r²SCAN gives tetragonal Cd₂SiTe₄ (I-42m, tetragonal) a ΔHf of -0.36 eV atom⁻¹.
HSE predicts that monoclinic MgAs₂O₆ (C2/m, monoclinic) has a ΔHf of -1.50 eV atom⁻¹.
MACE-MPA-0 (machine-learned potential) predicts that monoclinic GaInB₃As₅ (Cm, monoclinic) has a ΔHf of 0.09 eV atom⁻¹.
GGA-PBEsol predicts that monoclinic Hg₃ZnS₃Te (Pm, monoclinic) has a ΔHf of -0.29 eV atom⁻¹.